DFT results

Crystal & Case & Method & Remark & Result \\
\hline
vacuum-separated Hf$_{0.5}$Zr$_{0.5}$O$_{2}$ (010) slab containing 6 cation planes and constructed from the antipolar orthorhombic structure (space group Pbca) & 5 H$_{2}$O adsorbed on each side of the slab per 51 Å² cell, Hf and Zr on alternating planes, indexed to a 10.0 × 5.2 × 5.1 Å bulk cell & LDA on r2SCAN+rVV10 geometries & not checked against measurements; some molecules are loosely bound and turn easily; sensitive to the arrangement of H & magnitude of the vacuum potential step across the slab 0.19 eV \\
vacuum-separated ZrO$_{2}$ (100) slab containing 6 cation planes and constructed from the antipolar orthorhombic structure (space group Pbca) & HCl adsorbed on both surfaces at 2 per 27 Å² each, indexed to lattice parameters 10.1, 5.3 and 5.1 Å & r2SCAN+rVV10 & not checked against measurements; sensitive to the arrangement of H & magnitude of the vacuum potential step across the slab 0.01 eV; ionization energy shift with respect to the bare film (referenced to the bulk band edge, average of both faces) 1.09 eV \\
free-standing (11-20)-cut membrane of corundum-structured Al$_{2}$O$_{3}$ (R-3c) comprising 6 cationic layers & HCl adsorbed on both surfaces at 2 per 36 Å² each, indexed to lattice parameters 4.8, 4.8 and 13.0 Å & PBEsol on r2SCAN+rVV10 geometries & not checked against measurements; sensitive to the arrangement of H & magnitude of the vacuum potential step across the slab 0.01 eV \\
free-standing (100) slab of nonpolar orthorhombic (Pbcn) HfO$_{2}$ with 6 cation layers & HF adsorbed on both surfaces at 1 per 30 Å² each, indexed to lattice parameters 4.9, 5.7 and 5.2 Å & r2SCAN+rVV10 & not checked against measurements; sensitive to the arrangement of H & magnitude of the vacuum potential step across the slab 0.01 eV; ionization energy shift with respect to the bare film (referenced to the bulk band edge, average of both faces) 0.24 eV \\
suspended 6-cation-layer-thick TiO$_{2}$ membrane cut parallel to the (112) plane of anatase (I41/amd) & HCl coverage of 1 per 29 Å² on each side & HSE06 on r2SCAN+rVV10 geometries & not checked against measurements; sensitive to the arrangement of H & magnitude of the vacuum potential step across the slab 0.01 eV; ionization energy shift with respect to the bare film (referenced to the bulk band edge, average of both faces) 0.57 eV \\
C2/m β-Ga$_{2}$O$_{3}$ as a free-standing (001) film of 6 cation layers & indexed with a = 12.2 Å, b = 3.0 Å, c = 5.8 Å, (2×1) slab, each surface with 1 adsorbed NH$_{3}$ per 37 Å² & PBEsol on r2SCAN+rVV10 geometries & not checked against measurements; sensitive to the arrangement of H & magnitude of the vacuum potential step across the slab 0.00 eV \\
free-standing (110) film of 10 cation layers cut from zinc blende (F-43m) AlN & indexed with a = 4.4 Å, b = 4.4 Å, c = 4.4 Å, (2×2) slab, each surface with 3 adsorbed H$_{2}$O per 54 Å² & r2SCAN on r2SCAN+rVV10 geometries & not checked against measurements; sensitive to the arrangement of H & magnitude of the vacuum potential step across the slab 0.00 eV \\
free-standing rs-MgO(100) (bulk space group Fm-3m, thickness of 8 cation layers) & double-sided adsorption, 1 H$_{2}$O per side per (2×2) cell of 35 Å² & r2SCAN on r2SCAN+rVV10 geometries & not checked against measurements; sensitive to the arrangement of H & magnitude of the vacuum potential step across the slab 0.00 eV \\